DFT results

1. CuAu-ordered Ga0.5Al0.5As (P-4m2, No. 115), W replacing Ga, atomically ordered alloy: hybrid DFT (HSE06) nearest-neighbor W-As distance (charge state +1) 2.46 Å, off-centre displacement of the W atom at charge +1 0.02 Å, nearest-neighbor W-As distance (charge state 0) 2.44 Å, off-centre displacement of the W atom at charge 0 0.03 Å, nearest-neighbor W-As distance (charge state -1) 2.43 Å, off-centre displacement of the W atom at charge -1 0.05 Å